[DFT (r2SCAN)] Ca₃MgAu₃ (space group Cmcm, no. 63): interband ε2 (3 eV) = 4.0, interband ε2 (5 eV) = 4.3
[DFT (r2SCAN)] Y₃Ir₈In (space group R3m, no. 160): density = 15 g/cm³